Calculated properties

| crystal | case | theory | remark | activation energy for migration of the Ti–vacancy pair on Cu sites along [-101] [eV] | activation energy for migration of the Ti–vacancy pair on Cu sites along [1-21] [eV] |
|---|---|---|---|---|---|
| Ti interface diffusion at the Cu(111) ∥ TaN(0001) CSL interface (WC-type TaN, Ta termination) | surface cell ratio 4:3, misorientation 30°, ε1 = -0.6% and ε2 = -0.6% in TaN | PBEsol | the same calculation in r2SCAN missed its lab check; an idealized interface | 0.72 | 0.72 |